{"formula": "HoCCl6", "sg": "P6_3/m, no. 176", "xc": "r2SCAN+rVV10", "remark": "4f moments left out", "highest magnetic moment on any atom [μ_B]": 0.43, "magnetization [T]": 0.00, "energy of the lowest non-ferromagnetic order relative to the ferromagnetic state [meV per magnetic atom]": -1}
{"formula": "MgCdAs8", "sg": "P-1, no. 2", "xc": "r2SCAN+rVV10", "magnetic moment per atom [μB/atom]": 0.0}
{"formula": "Ag2BiSnO6", "sg": "C2, no. 5", "xc": "r²SCAN", "bulk elastic modulus [GPa]": 61}
{"formula": "Mn2Sc2S5", "sg": "C2/m, no. 12", "xc": "r2SCAN+rVV10", "computed lowest direct bandgap [eV]": 1.41}
{"formula": "Mn2RuGa", "sg": "F-43m", "measured": "Mn2RuGa (C1b, F-43m): saturation moment per atom 0.1 μB (cubic film)", "xc": "r²SCAN", "magnetic moment per atom [μB/atom]": 0.0}
{"formula": "Ga4O3", "sg": "P2_1/c, no. 14", "xc": "r²SCAN", "crystallographic density Dx [g/cm3]": 5.04, "decomposition energy (negative if stable) [meV per atom]": 24, "cohesive energy per atom [eV atom⁻¹]": 4.33, "DOS at the Fermi level [per eV per atom]": 0.03}
{"formula": "AgCoF5", "sg": "C2/c, no. 15", "xc": "r2SCAN+U", "computed energy gap [eV]": 1.0}
{"formula": "Mn8Al9Ge7", "sg": "P4mm, no. 99", "xc": "r²SCAN", "crystallographic density Dx [g/cm3]": 5.55, "decomposition energy (negative if stable) [meV per atom]": 34, "cohesive energy per atom [eV atom⁻¹]": 3.74, "DOS at the Fermi level [per eV per atom]": 0.30}
{"formula": "MgHgZn2Te4", "sg": "I-4, no. 82", "case": "light: sun, lifetime: 1, gap: HSE06, bands: semilocal", "xc": "AMSET (on r2SCAN's bands)", "electron mobility in the cell [cm² V⁻¹ s⁻¹]": 382.2, "hole mobility μp in the solar cell [cm² V⁻¹ s⁻¹]": 42.6}
{"formula": "(110)-oriented CaCeBiAuO6 surface", "sg": "Pm, no. 6", "xc": "r²SCAN", "surface energy per unit area [J m⁻²]": 0.6}
{"formula": "YNiO(PO4)", "sg": "P2_1/c, no. 14", "xc": "r2SCAN+U+rVV10", "formation enthalpy [eV atom⁻¹]": -2.7}
{"formula": "Ag2ZnIn", "sg": "Pmmn, no. 59", "xc": "a learned potential, at 300 K with vibrations, on a structure that the potential relaxed and DFT didn't", "V(300 K) from an ML potential including phonons [Å3/atom]": 17.75}
{"formula": "MnCoAs", "sg": "F-43m, no. 216", "xc": "r²SCAN", "formation enthalpy [eV atom⁻¹]": -0.3}
{"formula": "KTiO2", "sg": "R-3m, no. 166", "case": "double counting: following, bands: r2scan, kelvin: 600", "xc": "r2SCAN+DMFT at 600 K, paramagnetic", "Eg (DMFT, paramagnetic) [eV]": 0.0, "largest long-lived local moment along one axis in paramagnetic DMFT [μ_B]": 0.63, "largest DMFT instantaneous local moment m_inst along the spin quantisation axis [μ_B]": 1.32}
{"formula": "KCoO2", "sg": "I-42d", "xc": "r²SCAN", "magnetic moment per atom [μB/atom]": 0.0}
{"formula": "Ca4HfAs4", "sg": "Cm, no. 8", "xc": "r²SCAN", "crystallographic density Dx [g/cm3]": 4.51, "decomposition energy (negative if stable) [meV per atom]": 48, "cohesive energy per atom [eV atom⁻¹]": 4.23}
{"formula": "zirconium trisulfide", "sg": "P2_1/m, no. 11", "xc": "r2SCAN+rVV10", "volume [Å3/atom]": 21}
{"formula": "GeSb2Se6", "sg": "P-1, no. 2", "case": "nonmagnetic calculation", "xc": "r2SCAN+rVV10", "crystallographic density Dx [g/cm3]": 5.17, "cohesive energy per atom [eV atom⁻¹]": 3.09}
{"formula": "Sr6CoRh3", "sg": "P6_3/mcm, no. 193", "case": "double counting: fixed, bands: pbesol, kelvin: 600", "xc": "PBEsol+DMFT at 600 K with a fixed double counting, paramagnetic", "Eg (DMFT, paramagnetic) [eV]": 0.0, "correlation-induced mass enhancement calculated with DMFT": 2.02, "electronic specific heat coefficient γ per formula unit from dynamical mean-field theory [mJ/(mol K²)]": 79.6, "largest long-lived local moment along one axis in paramagnetic DMFT [μ_B]": 1.43, "largest DMFT instantaneous local moment m_inst along the spin quantisation axis [μ_B]": 1.77}
{"formula": "NbS3-HP", "sg": "P21/m", "xc": "r2SCAN+rVV10", "highest magnetic moment on any atom [μ_B]": 0.51, "magnetization [T]": 0.00, "Fermi-level spin polarization magnitude [%]": 0.00}
{"formula": "K3Ag3As2", "sg": "R-3m, no. 166", "xc": "r2SCAN+rVV10", "shear modulus of elasticity [GPa]": 14, "Young's modulus E [GPa]": 35}
{"formula": "ScGaSb2", "sg": "P2/m, no. 10", "xc": "r2SCAN+rVV10", "crystallographic density Dx [g/cm3]": 5.58, "cohesive energy per atom [eV atom⁻¹]": 3.67, "DOS at the Fermi level [per eV per atom]": 0.241}
{"formula": "Fe4GeSi3", "sg": "R3, no. 146", "xc": "r²SCAN", "highest magnetic moment on any atom [μ_B]": 1.67, "magnetization [T]": 0.00, "Fermi-level spin polarization magnitude [%]": 0.00, "energy of the lowest non-ferromagnetic order relative to the ferromagnetic state [meV per magnetic atom]": -10}
{"formula": "Sn2WO4", "sg": "Pbcn, no. 60", "xc": "r2SCAN+rVV10", "formation enthalpy [eV atom⁻¹]": -1.6}
{"formula": "TiTaO4", "sg": "I4_1md, no. 109", "xc": "LDA+U", "remark": "with a gain too small to trust", "spin-spiral rotation angle per unit length (generalized Bloch theorem) [° per nm]": 324}
{"formula": "La2TbTiO6", "sg": "Pmn2_1, no. 31", "xc": "r2SCAN+U", "remark": "4f moments left out", "magnetic moment per atom [μB/atom]": 0.0}
{"formula": "MgMo2O4", "sg": "Fd-3m, no. 227", "case": "transition: Néel", "xc": "HSE06 fit to orders", "MFA antiferromagnetic ordering temperature T_N by total-energy mapping with the HSE06 hybrid functional [K]": 692, "θCW (HSE06, fit to magnetic configurations) [K]": -2053}
{"formula": "anticotunnite lithium oxide", "measured": "Li2O (Fm-3m): Young's modulus 140 GPa (ceramic)", "xc": "r²SCAN", "shear modulus of elasticity [GPa]": 51, "Young's modulus E [GPa]": 126}
{"formula": "In", "sg": "Cmcm", "xc": "r²SCAN", "formation enthalpy [eV atom⁻¹]": 0.0}
{"formula": "TlSbO3", "sg": "P-31c, no. 163", "xc": "r2SCAN+rVV10", "magnetic moment per atom [μB/atom]": 0.0}
{"formula": "vanadium dioxide(B)", "case": "(60-1)-oriented surface", "xc": "r²SCAN", "surface energy per unit area [J m⁻²]": 0.9}
{"formula": "CaCu2AuTc4O12", "sg": "Immm, no. 71", "xc": "r2SCAN+U", "magnetic moment per atom [μB/atom]": 0.0}